Compound	Space group	System	Method	Remark	net magnetic moment μ [μB per atom]
NiGa2S4	P-3m1, no. 164	isolated sheet, 1-layer slab	vdW-DF-cx	doubtful: the smearing may have much effect on the result	0.21
MnHgSeTe	P3m1, no. 156	(11-20) surface, 4.4-Å-thick slab	DFT-HSE06	not the ground state	1.25
TaTiO4	Cmmm, no. 65	(010) surface, 6.8-Å-thick slab	DFT (LDA)	-	0.13
FeB-type MnB	Pnma, no. 62	(001) surface, 4.1-Å-thick slab	DFT (LDA)	doubtful	0.49
MnFe2	Fmmm	(001) surface, 18.1 Å film	DFT-PBE	-	1.75
Co	Fd-3m, no. 227	(001) surface, 5.9-Å-thick slab	DFT-PBE	-	1.75
Hf2VS4Se2	Cm, no. 8	isolated sheet, N = 2 layers	PBE+D3(BJ)	-	0.12
ε-FeSi	P213	(001) surface, 8.8 Å film	DFT-PBEsol	-	0.25